At the r2SCAN+rVV10 level, the reaction Al(CH3)3(g) + H* → Al(CH3)2* + CH4(g) (exchange with a surface group; the molecule's C atom bonds to the surface group's H atom, and the rest of the molecule stays on the surface) at a surface P atom on H-capped GaP(001)-2×2 (one hydrogen bonded to each dimer, in-plane cell area 1.18 nm²) (remark: not checked against measurements) shows an adsorption energy before reaction (negative if bound) of -1.04 eV, a ΔE_rxn from the separated reactants to the separated products of -0.88 eV, a reaction energy from separated reactants to adsorbed products, before desorption of -1.13 eV and an E_des of the gaseous product of 0.25 eV.

According to LAK on r2SCAN geometries, an In atom (bonded to 5 O; 3.85 Å from the defect) at an O vacancy (charge 0; the missing O was bonded to 3 In; nearest metals In at 1.5 Å, In at 2.0 Å, In at 2.3 Å, In at 3.4 Å and In at 3.6 Å) in In2O3 (amorphous) (remark: such values missed their lab check, which had only other elements; a learned potential made the glass; it may ionize in a larger cell) has a ¹¹⁵In C_Q of -265 MHz.

At the DFT (LDA) level, ZrO2 in the monoclinic P21/c structure, cation sublattice 12.5% occupied by Nb and 3.12% vacant to compensate the dopant charge (relaxed lattice parameters and positions (zero stress), one Zr27Nb4O64 SQS, no configurational averaging) (remark: not checked against measurements) shows an average high-frequency dielectric constant ε_∞ of 5.45.

According to PBEsol + spin-orbit coupling + Landauer transport, the fcc Cu(111) / Al3W-terminated P6322 Al5W(10-10) junction (lower crystal first, 8:1 ratio of surface cells, max. strain 1.9%, 8° between close-packed directions of adjacent crystals) (remark: the same calculation in r2SCAN missed its lab check on sharp joins of pure metals; an idealized interface) has a RA product of 2.93 fΩ m², an average electron reflection coefficient, incident from the bottom Cu of 81.9 %, a mean electron reflection probability for incidence from the upper Al5W of 36.4 % and a G/A (Landauer) of 0.2021 ×10¹⁵ S/m².

At the DFT (r2SCAN) level, Mo interstitial in a-Hf41Si11N48 (largest-void insertion with ionic relaxation, mean of the per-site values) (remark: a learned potential made the glass) shows a Bader effective charge of Mo at the easiest hop's saddle, positive for electron loss of 0.45 e, a V_Bader(Mo) at the lowest-barrier saddle point of 17.7 Å³, a μ(Mo) at the saddle point, lowest-barrier hop of 0.3 Bohr magnetons and a distance between Mo and the closest neighboring atom at the saddle point of the lowest-barrier jump of 2.11 angstrom.

According to PBEsol + transition-state theory with r2SCAN vibrations, the Al-Ta compound Al3Ta (space group I4/mmm, No. 139) (D0_22 phase at stoichiometry) (remark: the same calculation in r2SCAN missed its lab check on diffusion in compounds; a lower path may exist) has an E_a(Ta, ∥ c, 300 °C) for net transport, non-tracer of 4.39 eV, a lg D of Ta parallel to c at 100 °C, mass-transport diffusivity rather than tracer diffusivity, D in cm² s⁻¹ of -59.2, a lg D of Ta parallel to c at 300 °C, mass-transport diffusivity rather than tracer diffusivity, D in cm² s⁻¹ of -38.5 and a lg D of Ta parallel to c at 400 °C, mass-transport diffusivity rather than tracer diffusivity, D in cm² s⁻¹ of -32.8.

At the DFT-PBEsol level, the band of the Ge-Cl stretch of Cl bonded to Ge (mixed with the motion of the slab's own bonds; one mode per cell) at the reacting site after the step SiH2Cl2(g) → SiH2Cl* + Cl* (at two bonded surface atoms (bare Ge and bare Ge)) on otherwise hydrogen-terminated Si(110) surface (1.3 nm² supercell) (remark: not checked against measurements; the product may have lower forms; less sure, as it couples to atoms that were held; rough, from few k-points) shows an infrared band strength per cell, summed over the two in-plane axes of 28 km/mol.

At the LAK level, the barium titanium selenide BaTiSe3 (space group P6_3/mmc, No. 194) (r2SCAN-relaxed structure) (remark: without dispersion, so weakly bound layers or chains may lie too far apart; its Fermi surface is small, so slight doping could change this greatly) shows a v_F (Fermi-surface average) of 2.80 ×10⁵ m/s.